Simulation summary

orthorhombic Y2ZnS4 (Pnma), at 600 K by r2SCAN => cubic forces at classical thermal displacements percent of harmonic 28, four phonon percent of heat carrying phonons scattering 13, tunnelling percent of conductivity 14
monoclinic Sr2Cu(PO4)2 (C2/m), at 300 K by r2SCAN => cubic forces at classical thermal displacements percent of harmonic 14, four phonon percent of heat carrying phonons scattering 14, tunnelling percent of conductivity 8
RhPS (P213), at 300 K by r2SCAN => cubic forces at classical thermal displacements percent of harmonic 10, four phonon percent of heat carrying phonons scattering 2, tunnelling percent of conductivity 0.00
trigonal CaPdSeO6 (P312), at 300 K by r2SCAN => cubic forces at classical thermal displacements percent of harmonic 12, four phonon percent of heat carrying phonons scattering 4, tunnelling percent of conductivity 1
AuAl5Te8 (P-42m), at 300 K by r2SCAN+rVV10 => cubic forces at classical thermal displacements percent of harmonic 19, four phonon percent of heat carrying phonons scattering 18, tunnelling percent of conductivity 10
tetragonal Cd2GeSiAs4 (I-4), at 600 K by r2SCAN+rVV10 => cubic forces at classical thermal displacements percent of harmonic 25, four phonon percent of heat carrying phonons scattering 25, tunnelling percent of conductivity 4
trigonal La3Ga5HfO14 (P321), at 300 K by r2SCAN => cubic forces at classical thermal displacements percent of harmonic 16, four phonon percent of heat carrying phonons scattering 18, tunnelling percent of conductivity 38
BaRhIrO6 (P312), at 300 K by r2SCAN => cubic forces at classical thermal displacements percent of harmonic 16, four phonon percent of heat carrying phonons scattering 10, tunnelling percent of conductivity 4